Computed values

Calculations on Ni segregated at the fcc Rh Σ5 (210)[001] symmetric tilt GB (1.24 solute atoms per nm²) with RPBE (remark: the same calculation in r2SCAN missed its lab check) yield a segregation energy from its most stable site in bulk Rh (negative if bound) (most stable site) of -0.19 eV.